Within r2SCAN+rVV10, orthorhombic germanium monoselenide is found to have a ρ_calc of 5.37 g/cc, an E_hull (compound itself excluded from the hull) of 24 meV per atom and an E_coh of 3.60 eV per atom. Experimentally, it has a density of 5.52 g/cm³ (orthorhombic) and a cohesive energy of 642 kJ/mol, or 3.33 eV per atom (heats of formation).
CaOs2P2 [I4/mmm, No. 139] was studied in r²SCAN, where its ρ_calc equals 9.87 g/cc, its E_hull (compound itself excluded from the hull) equals -41 meV per atom, its E_coh equals 5.76 eV per atom and its total density of states (TDOS) at EF equals 0.26 per eV per atom.
TiMoN2 [P63/mmc, No. 194] was studied in r²SCAN, where its ρ_calc equals 7.27 g/cc, its E_coh equals 6.09 eV per atom and its total density of states (TDOS) at EF equals 0.434 per eV per atom.
InGa3TeSe3 [R3m, No. 160] was studied in r2SCAN+rVV10, where its ρ_calc equals 5.25 g/cc, its E_hull (compound itself excluded from the hull) equals 24 meV per atom and its E_coh equals 3.39 eV per atom.
Co3Sn2Si [P6/mmm, No. 191] was studied in r²SCAN, where its ρ_calc equals 7.94 g/cc, its E_coh equals 4.12 eV per atom and its total density of states (TDOS) at EF equals 0.73 per eV per atom.
Within r²SCAN, Ti4C [R-3m, No. 166] is found to have a ρ_calc of 4.52 g/cc, an E_hull (compound itself excluded from the hull) of 36 meV per atom, an E_coh of 5.69 eV per atom and a total density of states (TDOS) at EF of 0.70 per eV per atom.
Within r2SCAN+U, Li2Ni2TiO5 [C2, No. 5] is found to have a ρ_calc of 4.87 g/cc and an E_hull (compound itself excluded from the hull) of 15 meV per atom.
Ac2Al2I [P63/mmc, No. 194] was studied in r2SCAN+rVV10, where its ρ_calc equals 6.56 g/cc, its E_hull (compound itself excluded from the hull) equals -46 meV per atom, its E_coh equals 4.20 eV per atom and its total density of states (TDOS) at EF equals 0.34 per eV per atom.
Sc2Ni2In [P4/mbm, No. 127] was studied in r²SCAN, where its ρ_calc equals 6.34 g/cc, its E_hull (compound itself excluded from the hull) equals 14 meV per atom, its E_coh equals 4.48 eV per atom and its total density of states (TDOS) at EF equals 0.52 per eV per atom.
MnIrAl2 [I4/mmm, No. 139] was studied in r²SCAN, where its ρ_calc equals 9.14 g/cc, its E_hull (compound itself excluded from the hull) equals 29 meV per atom, its E_coh equals 5.10 eV per atom and its total density of states (TDOS) at EF equals 0.31 per eV per atom.
SrMg5Sn3 [Cmcm, No. 63] was studied in r²SCAN, where its ρ_calc equals 3.84 g/cc, its E_hull (compound itself excluded from the hull) equals 52 meV per atom, its E_coh equals 2.58 eV per atom and its total density of states (TDOS) at EF equals 0.08 per eV per atom.
Within GGA-PBEsol, NaHf2N3 [Immm, No. 71] is found to have a ρ_calc of 9.93 g/cc.
Within r²SCAN, LiMnSb [P-3m1, No. 164] is found to have a ρ_calc of 4.81 g/cc and an E_coh of 2.86 eV per atom.
LuInGa2O6 [Cm] was studied in r²SCAN, where its ρ_calc equals 6.90 g/cc, its E_hull (compound itself excluded from the hull) equals 39 meV per atom and its E_coh equals 5.40 eV per atom.
Ca2MgP2 [Cmc21] was studied in r2SCAN+rVV10, where its ρ_calc equals 2.37 g/cc and its E_coh equals 3.92 eV per atom.
Within r²SCAN, NaCu2S2 [P-3m1, No. 164] is found to have a ρ_calc of 4.17 g/cc and a total density of states (TDOS) at EF of 0.66 per eV per atom.
Within GGA-PBEsol, rhodium monotelluride [P63/mmc, No. 194] is found to have a ρ_calc of 9.82 g/cc and a total density of states (TDOS) at EF of 0.58 per eV per atom.
Within r2SCAN+rVV10, LiZnSiPN4 [Pc, No. 7] is found to have a ρ_calc of 4.00 g/cc, an E_hull (compound itself excluded from the hull) of -6 meV per atom and an E_coh of 4.88 eV per atom.
AgCdScI6 [P312, No. 149] was studied in r2SCAN+rVV10, where its ρ_calc equals 5.36 g/cc, its E_hull (compound itself excluded from the hull) equals 14 meV per atom and its E_coh equals 2.86 eV per atom.
Li2OsSi [R-3m] was studied in r²SCAN, where its ρ_calc equals 6.93 g/cc, its E_hull (compound itself excluded from the hull) equals 67 meV per atom, its E_coh equals 4.22 eV per atom and its total density of states (TDOS) at EF equals 0.18 per eV per atom.
Within r²SCAN, Tm2Ag4Zn3 [Fmmm, No. 69] is found to have a ρ_calc of 9.89 g/cc, an E_hull (compound itself excluded from the hull) of -29 meV per atom and a total density of states (TDOS) at EF of 0.48 per eV per atom.
Within r2SCAN+rVV10, Ta3O7F [P2/m, No. 10] is found to have a ρ_calc of 7.65 g/cc, an E_hull (compound itself excluded from the hull) of 41 meV per atom and an E_coh of 7.33 eV per atom.
CaPd5 [P6/mmm] was studied in r²SCAN, where its ρ_calc equals 8.85 g/cc, its E_hull (compound itself excluded from the hull) equals 8 meV per atom, its E_coh equals 4.14 eV per atom and its total density of states (TDOS) at EF equals 0.89 per eV per atom.
BaHSCl [C2/m] was studied in vdW-DF-cx, where its ρ_calc equals 3.15 g/cc and its E_hull (compound itself excluded from the hull) equals 71 meV per atom.